DFT results

BaCaN₄ (space group No. 12) by DFT-LDA -> B_0 86 GPa
ScAl₂N₃ (space group No. 36) by DD-RSH-CAM -> calculated E_g 5.02 eV
CaMg₂WN₄ (space group No. 31) by r2SCAN meta-GGA -> optical dielectric constant 4.64, lowest zone-center optical phonon frequency 113 1/cm, ω_max(Γ) with LO–TO splitting 931 1/cm
BaCaIn₄As₂P₂ (space group No. 164) by r2SCAN+rVV10 -> B_0 55 GPa
ScHfTe₃ (space group No. 148) by r2SCAN meta-GGA -> modulus of elasticity in shear 31 GPa, elastic modulus 76 GPa
KZnCrO₄F (space group No. 33) by r2SCAN meta-GGA -> average volume per atom 15.3 Å³/atom
TaNbN₃(011̄2) surface (space group No. 148) by r2SCAN meta-GGA -> workfunction 3.84 eV
Cs₄OF₂ (space group No. 65) by DD-r2SCANH with spin-orbit coupling -> energy by which the lowest direct gap exceeds the band gap with the DD-r2SCANH functional 0.26 eV
Sn₅TeS₄(051) surface (space group No. 62) by r2SCAN meta-GGA (remark: perhaps lowered by a distortion) -> surface energy 0.20 J/m2
AlSi2P (space group R3m) by DD-r2SCANH -> calculated E_g 1.51 eV
InS (indium monosulfide) (space group No. 71) by r2SCAN meta-GGA -> B_0 40 GPa
SrIn₂P₂ (space group No. 194) by HSE06 hybrid DFT -> calculated lowest direct bandgap 1.02 eV